DFT results

Sr5Bi2O2 (space group P4/mmm) by r2SCAN+rVV10 and r2SCAN -> strongest infrared line 213 cm-1, strongest infrared line's intensity 2789 km/mol, total infrared intensity 4378 km/mol, highest polar longitudinal frequency 364 cm-1
Na2Ni3(PO4)2(OH)2 (space group C2/m) by r2SCAN+U and HSE06 -> strongest infrared line 3487 cm-1, strongest infrared line's intensity 4019 km/mol, total infrared intensity 13455 km/mol, highest polar longitudinal frequency 3541 cm-1
ZnMnSe2 (space group P3m1, #156) by r2SCAN and PBEsol+U -> strongest infrared line 223 cm-1, strongest infrared line's intensity 221 km/mol, total infrared intensity 670 km/mol, highest polar longitudinal frequency 251 cm-1
La3NSe3 (space group Pnma, #62) by r2SCAN+rVV10 and r2SCAN -> strongest infrared line 308 cm-1, strongest infrared line's intensity 1218 km/mol, total infrared intensity 5107 km/mol, highest polar longitudinal frequency 497 cm-1
MgScVS4 (space group Imma, #74) by r2SCAN and PBEsol+U -> strongest infrared line 240 cm-1, strongest infrared line's intensity 1027 km/mol, total infrared intensity 4200 km/mol, highest polar longitudinal frequency 410 cm-1
Pr2Mn2O3Se2 (space group I4/mmm, #139) by r2SCAN and HSE06 -> strongest infrared line 342 cm-1, strongest infrared line's intensity 2740 km/mol, total infrared intensity 7242 km/mol, highest polar longitudinal frequency 544 cm-1
MgGa2Te4 (space group I-42m, #121) by r2SCAN+rVV10 and r2SCAN -> strongest infrared line 180 cm-1, strongest infrared line's intensity 556 km/mol, total infrared intensity 1357 km/mol, highest polar longitudinal frequency 273 cm-1
AuAlTe2 (space group Ibam, #72) by r2SCAN+rVV10 and r2SCAN -> strongest infrared line 289 cm-1, strongest infrared line's intensity 369 km/mol, total infrared intensity 750 km/mol, highest polar longitudinal frequency 327 cm-1